Task: estimate the DFT-PBE result for a (11-20)-oriented surface of InGaPAs (R3m) (4.1 Å film).
Answer: surface formation energy 0.44 J/m²

Q: What does DFT (LDA) give for a (010)-oriented surface of Hf₄CN (Cmmm) (11.4 Å film) (remark: doubtful: it includes the strain energy of another functional's geometry)?
A: The surface formation energy is 2.61 J/m².

Q: What does PET-MAD-S 1.6 (machine-learned potential) give for the (010) surface of Nb2AsP (Imm2) (5.1 Å film)?
A: The surface formation energy is 2.59 J/m².

Q: What does DFT (LDA) give for a (001)-oriented surface of palladium diselenide (PdSe₂) (Pa-3) (9.5 Å film) (remark: doubtful: it includes the strain energy of another functional's geometry)?
A: The surface formation energy is 0.49 J/m².

Task: estimate the PET-OMAD-S (machine-learned potential) result for a (100)-oriented surface of HfZrN₂ (Pmmn) (7.9 Å film).
Answer: surface formation energy 2.55 J/m²

Q: What does PET-OMat-S (machine-learned potential) give for a (010)-oriented surface of IrPtGeSi (P2₁/m) (5.4 Å film)?
A: The surface formation energy is 1.49 J/m².

Q: What does DFT-PBEsol give for a (100)-oriented surface of WMo (Cmmm) (9.4 Å film)?
A: The surface formation energy is 3.95 J/m².

Q: What does DFT (LDA) give for a (11-20)-oriented surface of SrTiNi₂Sb₂ (R3m) (4.3 Å film) (remark: doubtful: it includes the strain energy of another functional's geometry)?
A: The surface formation energy is 1.36 J/m².

Q: What does DFT-r2SCAN give for a (11-20)-oriented surface of KCaCO₃F (P-6m2) (5.2 Å film) (remark: doubtful: it includes the strain energy of another functional's geometry)?
A: The surface formation energy is 0.52 J/m².

Q: What does DFT-PBEsol give for a (11-20)-oriented surface of Ge₄Si₃C (R3m) (5.6 Å film)?
A: The surface formation energy is 0.71 J/m².

Task: estimate the optB86b-vdW result for a (11-20)-oriented surface of O3-lithium cobalt dioxide (7.0 Å film) (remark: doubtful: it includes the strain energy of another functional's geometry).
Answer: surface formation energy 2.56 J/m²

Task: estimate the DFT-PBEsol result for a (010)-oriented surface of Ga₄PAsSb₂ (Cm) (6.2 Å film).
Answer: surface formation energy 0.64 J/m²

Task: estimate the PET-OMat-S (machine-learned potential) result for a (110)-oriented surface of Heusler MnRh₂Sn (Fm-3m) (8.8 Å film).
Answer: surface formation energy 1.35 J/m²

Q: What does DFT-r2SCAN give for a (11-20)-oriented surface of KSn₂AsBr₂ (P-6m2) (4.2 Å film)?
A: The surface formation energy is 0.18 J/m².

Q: What does DFT-PBEsol give for a (11-20)-oriented surface of GaAlN₂ (P3m1) (7.9 Å film)?
A: The surface formation energy is 2.14 J/m².

Task: estimate the vdW-DF-C09 result for the (010) surface of LaTaO4 (Cmc21) (7.5 Å film) (remark: doubtful: it includes the strain energy of another functional's geometry).
Answer: surface formation energy 0.97 J/m²

Task: estimate the DFT-PBEsol result for a (111)-oriented surface of CdPt₃ (Pm-3m) (6.9 Å film).
Answer: surface formation energy 1.51 J/m²

Q: What does WC give for the (100) surface of HfNiSi2 (Pmn21) (7.7 Å film) (remark: doubtful: it includes the strain energy of another functional's geometry)?
A: The surface formation energy is 1.65 J/m².

Q: What does DFT-PBEsol give for a (10-10)-oriented surface of hexagonal zinc monoselenide (14.0 Å film) (remark: doubtful: it includes the strain energy of another functional's geometry)?
A: The surface formation energy is 0.36 J/m².
In experiments on ZnSe (F-43m), the surface energy is 0.6 J/m² ((110) face, fracture energy, fracture experiments).

Task: estimate the MACE-MPA-0 (machine-learned potential) result for a (11-20)-oriented surface of Ga₃AlN₄ (P3m1) (4.8 Å film).
Answer: surface formation energy 1.75 J/m²

Task: estimate the PET-OMAD-S+D3(BJ) (machine-learned potential) result for a (11-20)-oriented surface of wurtzite magnesium telluride (P6₃mc) (11.5 Å film).
Answer: surface formation energy 0.52 J/m²

Task: estimate the SevenNet-l3i5 (machine-learned potential) result for a (11-20)-oriented surface of TaInSe₂ (P-6m2) (5.1 Å film).
Answer: surface formation energy 0.66 J/m²

Q: What does DFT-PBE give for the (110) surface of cubic SrF2 (Fm-3m) (4.1 Å film)?
A: The surface formation energy is 0.60 J/m².
When SrF2 (fluorite, Fm-3m) is measured, the surface energy is 0.356 J/m² (controlled cleavage).

Task: estimate the PBEsol+D3(BJ) result for a (100)-oriented surface of Ga₃AsSb₂ (I-4m2) (8.5 Å film) (remark: doubtful: it includes the strain energy of another functional's geometry).
Answer: surface formation energy 0.85 J/m²

Q: What does DFT-r2SCAN give for a (110)-oriented surface of TiMg (Pm-3m) (7.1 Å film)?
A: The surface formation energy is 1.57 J/m².

Task: estimate the PW91 result for a (10-10)-oriented surface of hafnium monosilicide (HfSi) (P6₃/mmc) (15.9 Å film).
Answer: surface formation energy 1.39 J/m²

Q: What does DFT-PBEsol give for a (110)-oriented surface of titanium monoaluminide (TiAl) (Pmmm) (7.1 Å film)?
A: The surface formation energy is 1.58 J/m².

Task: estimate the DFT-PBE result for a (100)-oriented surface of PbCdSe₂ (Pmn2₁) (4.0 Å film) (remark: doubtful: it includes the strain energy of another functional's geometry).
Answer: surface formation energy 0.15 J/m²

Q: What does PET-OMAD-S (machine-learned potential) give for the (010) surface of InGaAlAs3 (Imm2) (6.2 Å film)?
A: The surface formation energy is 0.66 J/m².

Task: estimate the optB88-vdW result for a (110)-oriented surface of Heusler TiRu₂Al (8.5 Å film) (remark: doubtful: it includes the strain energy of another functional's geometry).
Answer: surface formation energy 2.50 J/m²

Q: What does DFT-PBEsol give for the (11-20) surface of MnSb (P63/mmc) (4.0 Å film)?
A: The surface formation energy is 0.93 J/m².

Task: estimate the DFT-r2SCAN result for a (001)-oriented surface of rock salt zirconium(III) nitride (6.8 Å film).
Answer: surface formation energy 1.55 J/m²